Nb6 cluster adsorbed on clean GaN(10-10), lowest-energy structure found, unreacted with the surface by PBEsol (remark: the same calculation in r2SCAN+rVV10 missed its lab check; a larger cell may hold a lower, longer shape; rests on an intact structure that is metastable against reacting with the surface; the flat form isn't level) => energy per atom above the bulk-metal reference 1.54 eV, fragmentation energy into adsorbed clusters of 4 and 2 atoms 1.83 eV, fragmentation energy into adsorbed clusters of 3 and 3 atoms 1.70 eV
Ti_2 on hydroxylated m-HfO2(-111) (2.3 terminal and 2.3 bridging OH groups per nm²), lowest-energy structure found, surface reactions included by r2SCAN+rVV10 (remark: this method missed its lab check; it reacts with the surface, and a lower structure may well be missing) => energy per atom above the bulk-metal reference 1.74 eV, cluster binding energy per atom with respect to atoms in vacuum (> 0 if bound) 3.14 eV
Ni6 cluster adsorbed on clean RuO2(110), lowest-energy structure found, unreacted with the surface by PBEsol (remark: the same calculation in r2SCAN+rVV10 missed its lab check; rests on an intact structure that is metastable against reacting with the surface; the slab's magnetism may be an artefact) => energy per atom above the bulk-metal reference 1.05 eV, cluster binding energy per atom with respect to atoms in vacuum (> 0 if bound) 4.41 eV, fragmentation energy into adsorbed clusters of 4 and 2 atoms 0.85 eV, fragmentation energy into adsorbed clusters of 3 and 3 atoms 1.09 eV
a 5-atom Al cluster on β-Si3N4(10-10) with 4.5 NH2 and 4.5 NH per nm², lowest form found, unreacted with the surface by r2SCAN+rVV10 (remark: this method missed its lab check) => energy per atom above the bulk-metal reference 1.30 eV, cluster binding energy per atom with respect to atoms in vacuum (> 0 if bound) 2.44 eV, fragmentation energy into adsorbed clusters of 3 and 2 atoms 1.75 eV
Nb cluster with 5 atoms on a free-standing MoS2 single layer containing V_S at one in 16 top S sites, lowest-energy structure found, unreacted with the surface by rev-vdW-DF2 (remark: the same calculation in r2SCAN+rVV10 missed its lab check; rests on an intact structure that is metastable against reacting with the surface) => energy per atom above the bulk-metal reference 1.84 eV
a 4-atom Pd cluster on Ag(111), lowest form found, unreacted with the surface by r2SCAN+rVV10 (remark: this method missed its lab check; rests on an intact structure that is metastable against reacting with the surface; this method wrongly makes the bulk metal magnetic) => energy per atom above the bulk-metal reference 0.89 eV
a 2-atom Pd cluster on bare NiAl(110), lowest form found, unreacted with the surface by RPBE (remark: the same calculation in r2SCAN+rVV10 missed its lab check; this method wrongly makes the bulk metal magnetic) => energy per atom above the bulk-metal reference -0.14 eV
a 2-atom Mg cluster on α-cristobalite SiO2(101) with 2.4 OSiMe3 and 2.4 OH per nm², lowest form found, unreacted with the surface by r2SCAN+rVV10 (remark: this method missed its lab check; an atom lies within the surface) => energy per atom above the bulk-metal reference 1.59 eV, cluster binding energy per atom with respect to atoms in vacuum (> 0 if bound) 0.22 eV
supported Pd_4 cluster on 1L PtSe2 (1T polytype), lowest-energy structure found, unreacted with the surface by r2SCAN+rVV10 (remark: this method missed its lab check; this method wrongly makes the bulk metal magnetic) => energy per atom above the bulk-metal reference 1.41 eV
4-atom Mo cluster on clean Si(100), p(2×2) asymmetric-dimer reconstruction, lowest-energy structure found, unreacted with the surface by r2SCAN+rVV10 (remark: this method missed its lab check; an atom lies within the surface; a much lower form may have been missed; rests on an intact structure that is metastable against reacting with the surface; the flat form isn't level) => energy per atom above the bulk-metal reference 1.25 eV, cluster binding energy per atom with respect to atoms in vacuum (> 0 if bound) 4.73 eV, fragmentation energy into adsorbed clusters of 2 and 2 atoms 0.70 eV
Pd6 cluster on Al(111), lowest-energy structure found, unreacted with the surface by r2SCAN+rVV10 (remark: this method missed its lab check; a larger cell may hold a lower, longer shape; rests on an intact structure that is metastable against reacting with the surface; this method wrongly makes the bulk metal magnetic) => energy per atom above the bulk-metal reference -0.39 eV
Cu6 cluster adsorbed on clean IrO2(110), lowest-energy structure found, unreacted with the surface by PBEsol (remark: the same calculation in r2SCAN+rVV10 missed its lab check; the thin slab distorts) => energy per atom above the bulk-metal reference 0.43 eV, cluster binding energy per atom with respect to atoms in vacuum (> 0 if bound) 3.65 eV, fragmentation energy into adsorbed clusters of 4 and 2 atoms 0.00 eV, fragmentation energy into adsorbed clusters of 3 and 3 atoms 0.72 eV
palladium cluster (n = 6) on a monolayer MoTe2 support, lowest-energy structure found, unreacted with the surface by r2SCAN+rVV10 (remark: this method missed its lab check; this method wrongly makes the bulk metal magnetic) => energy per atom above the bulk-metal reference 1.34 eV